Compound  Space group  Case  Method  Remark  Result  lab value
rock-salt rubidium chloride  Fm-3m, No. 225  P = 1 GPa  PBE  doubtful  average linear thermal expansion coefficient at room temperature 29.79 ppm/°C; Grüneisen parameter at room temperature 1.491  RbCl (Fm-3m) at ambient pressure: linear thermal expansion coefficient 35.4 10⁻⁶/K (300 K), Grüneisen parameter 1.45 (300 K)
Ta3HfC4  P4/mmm  -  PBEsol  -  density ρ 14.24 g/cm3; avg. NN distance rNN 2.225 angstrom; lattice constant a 3.165 angstrom; lattice parameter c 8.956 angstrom; average of the 6 shortest interatomic distances from the Hf site 2.248 angstrom  -
MoTiN2  P-6m2, No. 187  -  r²SCAN  doubtful  room-temperature resistivity 42.6 μΩ·cm  -
SnAgMg  F-43m, No. 216  -  PBEsol  -  computed Eg 0.00 eV  -
ordered Ga0.5Al0.5N  P4/mmm, No. 123  ε_biax = -1.2% in the (001) plane  PBEsol+D3  -  volume per atom 8.7 Å³/atom  -
Zn2CdSSe2  I-4m2, No. 119  -  PBEsol  -  Debye temperature ΘD from the average sound velocity 251.4 K  -
C15 TaV2  Fd-3m  +3% biaxial strain in the (001) plane  PET-OMAD-S (machine-learned potential)  -  E_strained − E_unstrained 16.86 meV per atom; average of the two in-plane principal stresses (tension taken as positive) 5.995 GPa  -
B2 TiRu  Pm-3m  at 1.5 GPa  PBEsol  -  room-temperature resistivity 5.0 μΩ·cm  -
fcc elemental lithium  -  -  PBEsol  -  density ρ 0.573 g/cm3; avg. NN distance rNN 3.052 angstrom; lattice constant a 4.316 angstrom; average of the 12 shortest interatomic distances from the Li site 3.052 angstrom  density 0.5445 g/cm³ (ccp, 78 K), a = 4.379 Å (β, fcc, low-temperature form)
NbMoHf2N4  I-4m2, No. 119  -  SevenNet-l3i5 (machine-learned potential)  without LO-TO splitting  maximum zone-center phonon frequency (no LO-TO splitting) 563 1/cm  -
Li4ClF3  Pm-3m, No. 221  -  PET-OMAD-S (machine-learned potential)  doubtful: the cell and its end members may not have kept one structure  mixing enthalpy with respect to Fm-3m LiCl and Fm-3m LiF 159.8 meV per atom  -
MgGeN2  R3m  -  PBEsol  -  C33 300.9 GPa; C44 52.17 GPa; Voigt-Reuss-Hill Poisson ratio ν_VRH 0.284; longitudinal sound velocity vl (polycrystalline) 7.313 km/s; S-wave velocity of the polycrystalline material 4.018 km/s; Debye temperature ΘD from the average sound velocity 583.0 K  -